{"formula": "tetragonal Ag6ZnBe2Si3Se12", "sg": "I-4, tetragonal", "xc": "HSE", "calculated energy band gap [eV]": 2.27}
{"formula": "Y9CdTaMo5O32", "sg": "P2", "xc": "GGA-PBEsol", "volume [Å3/atom]": 12.4}
{"formula": "tetragonal NaPb2Mn2V3O12", "sg": "I-42d, tetragonal", "xc": "r2SCAN+U", "total magnetic moment per atom [μB/atom]": 0.00}
{"formula": "hexagonal TiTa4MoAs6", "sg": "P-6m2, hexagonal", "xc": "r²SCAN", "total magnetic moment per atom [μB/atom]": 0.00}
{"formula": "Ag2CdGeS4", "sg": "P-42m", "case": "temperature: 900, bands: hse06, carriers: holes, doping: 19", "xc": "strained cells' levels (r2SCAN, without spin-orbit coupling)", "hole deformation potential [eV]": 2.4}
{"formula": "willemite-II silicon nitride", "sg": "I-43d, cubic", "xc": "r2SCAN+rVV10", "total magnetic moment per atom [μB/atom]": 0.00}
{"formula": "cubic LiCa3Y4Ir16", "sg": "P-43m, cubic", "xc": "r²SCAN", "volume [Å3/atom]": 17.6}
{"formula": "hexagonal LaAu3In2", "sg": "P6_3/mmc, hexagonal", "xc": "r²SCAN", "median-to-maximum ratio of the plasma frequencies along the three principal axes": 1, "solar absorption efficiency of a flat surface [%]": 31, "light transmittance τ_v of a layer of thickness 10 nm under daylight illumination [%]": 17, "−ε_1/ε_2 at 633 nm": 0.50, "optical reflectivity at a wavelength of 633 nm [%]": 68, "difference in reflectivity between polarization directions at a wavelength of 633 nm [points]": 1}
{"formula": "tetragonal TbNi2Si2", "sg": "I4/mmm, tetragonal", "xc": "r²SCAN", "mass per unit volume [g/cm^3]": 7.45, "DOS at E_F [per eV per atom]": 0.601}
{"formula": "δ-AuSn(10-11)", "sg": "P6_3/mmc, hexagonal", "xc": "r²SCAN", "E_surf [J/m²]": 0.65}
{"formula": "Ir2B", "sg": "P21/m", "xc": "r2SCAN, intrinsic part, bands filled at 300 K", "σ_SH (r2SCAN, spin ∥ spin current) [ħ/e S/cm]": 90, "spin Hall conductivity (r2SCAN) [ħ/e S/cm]": -1}
{"formula": "hexagonal TiV2CN2", "sg": "P6_3/mmc, hexagonal", "xc": "r²SCAN", "shear modulus [GPa]": 222, "Young's modulus [GPa]": 539}
{"formula": "NbMo2Tc3", "sg": "P-3m1", "case": "(10-11) surface", "xc": "r2SCAN+rVV10", "E_surf [J/m²]": 3.27}
{"formula": "tetragonal HfMn2FeCo4", "sg": "P4/mmm, tetragonal", "xc": "r²SCAN", "maximum atomic magnetic moment μ_max [μ_B]": 3.36, "magnetization [T]": 1.64, "magnitude of the spin polarisation of the Fermi-level density of states [%]": 69, "E(lowest non-FM order) − E(FM) [meV per magnetic atom]": 82}
{"formula": "trigonal Ti2Ge2N5", "sg": "P-3m1, trigonal", "case": "spin-orbit: if heavy", "xc": "r²SCAN", "r2SCAN resistivity of a square wire of width 8 nm at 300 K, including any spin-orbit correction [μΩ-cm]": 84.9}
{"formula": "triclinic SrOs3RhB4", "sg": "P-1, triclinic", "xc": "r2SCAN, with independent particles", "365 nm k value of the film": 2.50, "refractive index n of the film at 365 nm": 3.27}
{"formula": "rhombohedral Mn7Fe2S8", "sg": "R-3m, rhombohedral", "xc": "r²SCAN", "E_form [eV atom⁻¹]": -0.86}
{"formula": "orthorhombic Cu2MgO4", "sg": "Pca2_1, orthorhombic", "xc": "r²SCAN", "mass per unit volume [g/cm^3]": 5.10, "formation energy ΔE_cp relative to the most competing phases [meV atom⁻¹]": -11, "cohesion energy [eV atom⁻¹]": 4.29}
{"formula": "tetragonal AgAuInAlTe4", "sg": "I-4, tetragonal", "case": "temperature: 300, mass of: Au, mass: 107.9", "xc": "Boltzmann equation in r2SCAN+rVV10, with Au's mass set to 107.9", "average phonon linewidth-to-frequency ratio at 300 K from the r2SCAN Boltzmann transport equation with the mass of one element modified [%]": 10.7}
{"formula": "Ca3Ni2Ga3", "sg": "Cmcm", "case": "(010) surface, no spin", "xc": "r²SCAN", "E_vac − E_F [eV]": 2.38}
{"formula": "Li2CrVO4", "sg": "P2/m", "xc": "r2SCAN+U", "bulk modulus B [GPa]": 134}
{"formula": "tetragonal Sr3LaO4", "sg": "I4/mmm, tetragonal", "xc": "r²SCAN", "mass per unit volume [g/cm^3]": 5.67, "formation energy ΔE_cp relative to the most competing phases [meV atom⁻¹]": 64, "cohesion energy [eV atom⁻¹]": 5.53, "DOS at E_F [per eV per atom]": 0.21}
{"formula": "orthorhombic Ga5P3Se3", "sg": "Pmm2, orthorhombic", "xc": "r2SCAN+rVV10", "mass per unit volume [g/cm^3]": 4.64, "formation energy ΔE_cp relative to the most competing phases [meV atom⁻¹]": 5, "cohesion energy [eV atom⁻¹]": 3.67}
{"formula": "orthorhombic CsBaLaTe7", "sg": "Cmcm, orthorhombic", "xc": "r²SCAN", "median-to-maximum ratio of the plasma frequencies along the three principal axes": 0.99, "solar absorption efficiency of a flat surface [%]": 37, "−ε_1/ε_2 at 1064 nm": 5.49, "optical reflectivity at a wavelength of 1064 nm [%]": 70, "difference in reflectivity between polarization directions at a wavelength of 1064 nm [points]": 75}